DFT results

Within r2SCAN+rVV10, an unsupported (100) nanosheet of 6 cation layers taken from the Pbcn polymorph of GeO2 (isostructural with α-PbO2) (Miller indices referred to a 4.3 × 5.3 × 4.8 Å cell, 1 HF adsorbed per 25 Å² surface cell on each side) (remark: not checked against measurements) is found to have a Δd_1,2/d_bulk (cation layers counted from the surface, average of both surfaces) of -0.5 %, a Δd_2,3/d_bulk (cation layers counted from the surface, average of both surfaces) of -0.2 % and a Δd_3,4/d_bulk (cation layers counted from the surface, average of both surfaces) of 0.1 %.